First-principles data

Q: What does DFT-r2SCAN give for an O atom (bonded to 3 Ga; 2.81 Å from the defect) at interstitial H (charge -1; as H on metal; nearest metals Ga at 1.6 Å, Ga at 2.4 Å, Ga at 2.6 Å, Ga at 2.9 Å and Ga at 2.9 Å) in amorphous Ga2O3 (remark: such values missed their lab check; a learned potential made the glass; the structure isn't a minimum in HSE06; usually not the lowest form at this charge)?
A: The ¹⁷O quadrupole coupling C_Q (eQV_zz/h) is 5.96 MHz and the electric field gradient asymmetry parameter is 0.32.

Task: estimate the optB88-vdW//rev-vdW-DF2 result for *CH2CH → *C2H2 + *H on t-MoSi2(112) (tetragonal phase, Si-terminated) (remark: the same calculation in rev-vdW-DF2 missed its lab check; the surface itself rearranges).
Answer: energy barrier for the surface reaction from the adsorbed initial state 1.56 eV

Q: What does transition-state theory on HSE06-D3(BJ)//r2SCAN+rVV10 give for the reaction SiH4(g) → SiH3* + H* (dissociative adsorption; SiH3 goes to the Si atom and H to the Ga atom) at the two atoms of one dimer (bare Si and bare Ga) on bare silicon (001) wafer surface, 2×1 reconstructed (2.36 nm² cell) (remark: r2SCAN+rVV10 missed its lab check on barriers; a lower path may exist)?
A: The log₁₀ of the rate of crossing the barrier from the gas, per free site, in s⁻¹, at p = 1 Torr and T = 400 °C is 1.2, the log₁₀ of the rate of crossing the barrier from the gas, per free site, in s⁻¹, at p = 1 Torr and T = 600 °C is 1.8, the log₁₀ of the rate of crossing the barrier from the gas, per free site, in s⁻¹, at p = 1 Torr and T = 800 °C is 2.1, the log₁₀ of the rate of crossing the barrier from the gas, per free site, in s⁻¹, at p = 1 Torr and T = 1000 °C is 2.4, the log₁₀ of the first-order rate constant for reaction from the adsorbed state, in s⁻¹, at 400 °C is 6.8 and the log₁₀ of the first-order rate constant for reaction from the adsorbed state, in s⁻¹, at 600 °C is 8.1.

Task: estimate the HSE06 on r2SCAN geometries result for a Zn atom (bonded to 4 O at 1.88 to 1.99 Å) in non-crystalline In–Ga–Zn oxide with [In]:[Ga]:[Zn] = 1:3:6 (defect-free, quenched sample 1) (remark: such values missed their lab check; a learned potential made the glass).
Answer: C_Q(⁶⁷Zn) -17.8 MHz